[SevenNet-0 (machine-learned potential)] FePt2Ni9 (space group Cmmm), biaxially strained by +4.5% in the (001) plane: energy relative to the unstrained structure = 16.93 meV/atom, mean biaxial stress (tension positive) = 4.044 GPa
[MACE-MPA-0 (machine-learned potential)] Ti3VO8 (space group Cm), biaxially strained by -1% in the (001) plane: energy relative to the unstrained structure = 1.995 meV/atom, mean biaxial stress (tension positive) = -2.609 GPa
[PBE+D3(BJ)] 2H-tungsten(IV) selenide, biaxially strained by +2.4% in the (0001) plane: energy relative to the unstrained structure = 15.46 meV/atom, mean biaxial stress (tension positive) = 5.155 GPa
[PET-OMat-S+D3(BJ) (machine-learned potential)] Cs6OCl4 (space group R-3c), +2% (0001) biaxial strain, out-of-plane dimension fixed: energy relative to the unstrained structure = 2.653 meV/atom, mean biaxial stress (tension positive) = 0.513 GPa
[PET-OMat-S (machine-learned potential)] L12-ordered Fe3Pt, uniaxial ε_[001] = +2%, ε⊥ = 0: energy relative to the unstrained structure = 2.714 meV/atom, axial stress under uniaxial loading (tensile positive) = 3.444 GPa
[r2SCAN+SOC] CuAu-I-type GaAs0.5Sb0.5, biaxially strained by -1.2% in the (001) plane: energy relative to the unstrained structure = 2.503 meV/atom, mean biaxial stress (tension positive) = -1.320 GPa
[DFT-PBEsol] A15 Nb3Sb, biaxially strained by +0.8% in the (001) plane: energy relative to the unstrained structure = 2.223 meV/atom, mean biaxial stress (tension positive) = 2.836 GPa
[EAM (force field)] W2Mo5 (space group C2/m), -1% [001] uniaxial strain: energy relative to the unstrained structure = 1.763 meV/atom, axial stress under uniaxial loading (tensile positive) = -3.582 GPa